Co2 Lu4 Ni1 Zn1 [R-3m] | r2SCAN meta-GGA | energy of formation: -0.24 eV/atom
Cd1 Pt2 Sc1 [Fm-3m] | r2SCAN meta-GGA | energy of formation: -0.90 eV/atom
Au2 F4 Li1 [Fd-3m] | DFT (PBEsol) | energy of formation: -1.03 eV/atom
Rb2 Sb2 Se3 Te1 [P1] | DFT (PBEsol) | energy of formation: -0.60 eV/atom
C14H14N4S6 [P-1] | SOGGA (remark: doubtful: it includes the strain energy of another functional's geometry) | energy of formation: 0.00 eV/atom
C2 La3 Si2 [I4/mmm] | SevenNet-l3i5 (machine-learned potential) | energy of formation: -0.40 eV/atom
Co2 W1 [Fd-3m], FM state | DFT (PBEsol) | energy of formation: -0.03 eV/atom
C4 Nb2 Ti1 W1 [P3m1] | r2SCAN meta-GGA | energy of formation: -0.18 eV/atom
Al1 As4 In4 Sb1 [Imm2] | SevenNet-l3i5 (machine-learned potential) | energy of formation: -0.25 eV/atom
Hg1 Pb4 S5 [R-3m] | SOGGA11 (remark: doubtful: it includes the strain energy of another functional's geometry) | energy of formation: -0.35 eV/atom
Al3 Ir3 Ni2 Ti2 [P4mm] | r2SCAN meta-GGA | energy of formation: -0.86 eV/atom
Fe1 Ga2 Zr2 [P4/mbm] | r2SCAN meta-GGA | energy of formation: -0.47 eV/atom